First-principles data

PbSn3O8 (space group Cmmm) by DFT (PBEsol) → unit cell dimension a 6.815 Å, cell parameter along the b axis 6.835 Å, unit-cell edge length c 6.531 Å, density 7.547 g/cc, mean nearest-neighbour distance 2.078 Å, mean interatomic distance between tin and its 6 nearest neighbouring atoms 2.076 Å
LaScTa2O8 (space group I-4) by r2SCAN meta-GGA → unit cell dimension a 5.223 Å, unit-cell edge length c 11.00 Å, density 7.452 g/cc, mean nearest-neighbour distance 1.962 Å, mean interatomic distance between tantalum and its 4 nearest neighbouring atoms 1.884 Å
zinc-blende gallium(III) antimonide, selenium on the antimony site, 1 in 16 by DFT (PBEsol) → unit cell dimension a 6.112 Å, average distance from the impurity site to the 4 nearest atoms 2.607 Å, relative change in mean atomic volume -0.026 %
ordered Hf0.25Ti0.75N (space group P4/mmm) by DFT (PBEsol) → unit cell dimension a 3.046 Å, unit-cell edge length c 8.557 Å
ordered GaAs0.8Sb0.2 (space group Cm) by DFT-LDA → unit cell dimension a 6.996 Å, cell parameter along the b axis 12.15 Å, unit-cell edge length c 16.70 Å
ordered Si0.5Sn0.5 (space group R3m), phosphorus on the silicon site (next to 4 Sn), 25% P by DFT (PBE) → unit cell dimension a 4.048 Å, unit-cell edge length c 50.25 Å, average distance from the impurity site to the 4 nearest atoms 2.632 Å, relative change in mean atomic volume 6.579 %
ScIn3Al2N6 (space group P3m1), sulfur on the nitrogen site (next to 3 Al and 1 In), 1 in 24 by DFT (PBE) → unit cell dimension a 3.447 Å, unit-cell edge length c 16.70 Å, average distance from the impurity site to the 4 nearest atoms 2.417 Å, relative change in mean atomic volume 2.796 %
Si2CGe (space group Pmn21), boron on the carbon site, 25% B by DFT (PBE) → unit cell dimension a 3.377 Å, cell parameter along the b axis 6.355 Å, unit-cell edge length c 5.753 Å, average distance from the impurity site to the 4 nearest atoms 2.016 Å, relative change in mean atomic volume 2.697 %